Calculated properties

Within r2SCAN meta-GGA, Ag2IrNiCu2Al2 in P-4m2 is found to have a density of states within about 0.2 eV of the Fermi level of 0.338 states/eV per atom.
PdPtIn2 in Fm-3m was studied in PBEsol+SOC, where its density of states within about 0.2 eV of the Fermi level equals 0.371 states/eV per atom.
Within GGA-PBEsol, Ga5N3P2 in R3m is found to have a density of states within about 0.2 eV of the Fermi level of 0.050 states/eV per atom.
Sn2Si3C4Ge in P3m1 (-0.5% uniaxial strain along [11-20]) was studied in LAK, where its density of states within about 0.2 eV of the Fermi level equals 0.083 states/eV per atom.
Within TM, Sc2BiO2 in I4/mmm (keeping the Y2BiO2 lattice) is found to have a density of states within about 0.2 eV of the Fermi level of 0.138 states/eV per atom.
TaMoW8 in P-1 was studied in DFT-LDA, where its density of states within about 0.2 eV of the Fermi level equals 0.414 states/eV per atom.
NiFeSe2 in P-4m2 was studied in HSE06 hybrid DFT (remark: not the ground state), where its density of states within about 0.2 eV of the Fermi level equals 0.217 states/eV per atom, its spin polarisation near the Fermi level equals 86.74 % and its largest spin moment on one atom equals 3.644 μB.
Within HSE06 hybrid DFT, FeNi4 in Immm is found to have a density of states within about 0.2 eV of the Fermi level of 0.367 states/eV per atom, a spin polarisation near the Fermi level of -38.96 % and a largest spin moment on one atom of 3.369 μB.